Simulation summary

LaIrGe3 [I4mm, #107] by r²SCAN -> ρ(300 K) 26.0 uOhm cm
ZnInGaSe4 [I-4, #82] by r2SCAN and r2SCAN+rVV10 -> refractive index n⊥ for polarisation normal to c 2.637, nc 2.621
β-RhBi2 by r2SCAN + SOC (remark: The undoped crystal's own electrons and holes change the coefficient by 10 μV/K or more up to 10²¹ per cm³ at 300 K, up to 10²¹ at 600 K and up to 10²¹ at 900 K, and the second set's often at heavier doping and lower temperature too. Those values hang on the overlap, and on giving electrons and holes the same relaxation time. HSE06 gives these bands no gap) -> intrinsic conductivity normalised by the relaxation time τ at 300 K 42 ×10¹⁸ per Ω m s, intrinsic conductivity normalised by the relaxation time τ at 600 K 46 ×10¹⁸ per Ω m s, intrinsic conductivity normalised by the relaxation time τ at 900 K 51 ×10¹⁸ per Ω m s
ordered CuAlTe1.5S0.5 [C2, #5] by r2SCAN and r2SCAN+rVV10 (remark: signs depend on the cell's orientation) -> Pockels tensor component r22 -0.71 pm/V, Pockels tensor component r61 0.30 pm/V